Computed values

## LiPt in P-6m2, No. 187
PBEsol results
resistivity at 300 K: 4.3 μΩ cm

## Ti in P6/mmm
r2SCAN results
resistivity at 300 K: 56.9 μΩ cm
lab value: Ti (P63/mmc): resistivity = 43 μΩ cm (295 K)